Simulation summary

Se [C2221], +0.5% uniaxial strain along [100] by r²SCAN+D3(BJ) (remark: doubtful: it relaxed to a cell whose proportions differ from the given one's by over 8%) -> strain-induced change in total energy -0.087 meV atom⁻¹, uniaxial stress σ (positive in tension) 0.194 GPa
HfZrCdC [#38], [100]–[010] shear strain: +2.25% by SevenNet-0 (machine-learned potential) -> strain-induced change in total energy 1.145 meV atom⁻¹, τ_shear 0.921 GPa